Simulation summary

HSE06 ΔSCF on r²SCAN+rVV10 geometries predicts that a surface Al atom (bonded to H and 3 O; 0.6 Å above the adsorbate-free surface's top heavy atom) beside reacted trisilylamine (split into H8NSi3 (on Al and O) and H (on Al)) on pristine α-Al$_{2}$O$_{3}$(0001) (adsorbed at an areal density of 0.73/nm²) (remark: its lab check passed, but had no case like this; its calibration, in a metal, may not carry over; other products may be lower) has an E$_{B}$(Al 2p3/2) (adsorbate-free surface E$_{vac}$ = 0, calibrated to one experimental line) of 77.55 eV.